Calculations on B2 RhAl [Pm-3m] (at 5 GPa) with DFT-PBE yield a D(E) averaged from about 0.2 eV below to about 0.2 eV above E_F of 0.268 states/eV per atom and a Fermi velocity averaged over the Fermi surface of 5.709 10⁵ m/s.

With HSE06@PBE, we obtain for S4 Sn1 Sr2 [Ama2, no. 40] (-2.4% (010) biaxial strain) a calculated E_gap of 3.59 eV.

With DFT-PBEsol, we obtain for Bi1 Li2 Nb1 O6 [R3, no. 146] a lowest zone-centre optic mode frequency (negative when imaginary) of 121.3 1/cm, an ε_∞ (isotropic average) of 5.547 and an isotropically averaged refractive index n(λ → ∞) of 2.355.

With DFT-r2SCAN, we obtain for As1 Nb2 P1 [P6̄m2, no. 187] an E_form of -0.92 eV per atom.

Calculations on Ni3Ir [Pmm2] (on the lattice of Ru3Ir) with DFT-PBEsol yield a mean NN distance of 2.631 angstrom and a mean Ni-site bond distance (CN = 12) of 2.673 angstrom.

Calculations on Cl2 Mg1 [Pnnm, no. 58] with DFT-r2SCAN (remark: without LO-TO splitting) yield a top zone-centre optical mode of 320 1/cm.

With PBE+D3(BJ), we obtain for Mo1 Re1 S2 Se2 [P3m1, no. 156] a magnetic moment of 0.03 μB/atom.

Calculations on Fe1 Se1 [Cmme, no. 67] (+1.2% (001) biaxial strain) with DFT (LDA) yield a calculated E_gap of 0.00 eV.

With DFT-PBEsol, we obtain for cubic perovskite BaTiO₃ (+0.75% (001) biaxial strain) (remark: doubtful) a hole effective mass (harmonic mean over directions) of 1.112 m_0.

With MACE-MPA-0+D3(BJ) (machine-learned potential), we obtain for Ga3 Gd1 O6 [Cm, no. 8] a lowest zone-centre optic mode frequency (negative when imaginary) of 52.25 1/cm.

When Bi2 S3 (Pnma) is measured, the smallest direct gap is 1.7 eV (electrodeposited film). With PBEsol0, we obtain for Bi2 S3 [R3̄m, no. 166] (-0.75% (0001) biaxial strain) a calculated smallest direct gap of 1.941 eV.

With PET-OMat-S+D3(BJ) (machine-learned potential), we obtain for Mg1 Mn1 Te2 [Pmn2₁, no. 31] (remark: not the ground state) a volume of 31.8 Å^3/atom.

With PW91, we obtain for C5 Hf4 W1 [R3̄m, no. 166] a calculated E_gap of 0.00 eV.

Calculations on PtNi2 [Immm] (-3% uniaxial strain along [100], other dimensions held) with DFT-PBEsol yield a D(E) averaged from about 0.2 eV below to about 0.2 eV above E_F of 1.477 states/eV per atom, a Fermi velocity averaged over the Fermi surface of 2.776 10⁵ m/s, a spin polarization near E_F of -66.13 %, a maximum local spin moment of 0.693 Bohr magnetons, an energy difference ΔE with respect to the unstrained lattice of 15.85 meV/atom and a tension-positive uniaxial stress of -14.76 GPa.

Calculations on Ag5 Cd1 Sn2 [Pmm2, no. 25] (-1% strain applied along the [100] axis) with DFT-PBEsol yield a volume of 18.7 Å^3/atom.

Measurements on CaCl2 (Pnnm) find a static permittivity of 10.5 (deformed rutile). Calculations on orthorhombic CaCl2 [Pnnm] with DFT-PBE yield a total (electronic + ionic) dielectric constant of 7.2.

With Stillinger-Weber (force field), we obtain for Cd1 S1 Se1 Zn1 [Pmm2, no. 25] (+1.6% (001) biaxial strain) an energy difference ΔE with respect to the unstrained lattice of 4.079 meV/atom and an avg. in-plane stress (+ = tension) of 1.702 GPa.

With DFT-PBEsol, we obtain for BaSrTi2O6 [Amm2] (+1% biaxial strain in the (010) plane) a hole effective mass (harmonic mean over directions) of 1.199 m_0, an energy difference ΔE with respect to the unstrained lattice of 2.410 meV/atom and an avg. in-plane stress (+ = tension) of 3.225 GPa.

With PBE+D3(BJ), we obtain for SnSSe [P21/m] a cell parameter a of 8.806 angstrom, a cell parameter along the b axis of 3.754 angstrom, a lattice constant c of 8.811 angstrom, a density of 5.259 g/cm3, a mean NN distance of 2.629 angstrom and a lattice angle β of the conventional cell of 95.03 degrees.

Calculations on Ge1 O4 Sn1 [I4̄, no. 82] with revPBE yield a m_e* of 0.63 m_0.

With DFT-r2SCAN, we obtain for Mn3 S2 Te1 [P3m1, no. 156] (remark: not the ground state; doubtful: it includes the strain energy of another functional's geometry) an E_form of -0.84 eV per atom.

Calculations on La1 O3 Sc1 [P3m1, no. 156] with SevenNet-0 (machine-learned potential) yield an elastic modulus C11 of 148.1 GPa, an elastic modulus C12 of 146.8 GPa, an elastic modulus C13 of 52.16 GPa, an elastic modulus C33 of 96.02 GPa and an elastic modulus C44 of 42.14 GPa.

Calculations on an atomically thin sheet of Br6 Hg1 Sn1 with PBE+D3(BJ) yield a valence band maximum below the vacuum level of 6.73 eV.

Calculations on In1 Li1 O1 Te1 [Pmm2, no. 25] (-0.75% (001) biaxial strain) with DFT-PBE yield a D(E) averaged from about 0.2 eV below to about 0.2 eV above E_F of 0.265 states/eV per atom, a Fermi velocity averaged over the Fermi surface of 4.602 10⁵ m/s, an energy difference ΔE with respect to the unstrained lattice of 0.411 meV/atom and an avg. in-plane stress (+ = tension) of -0.343 GPa.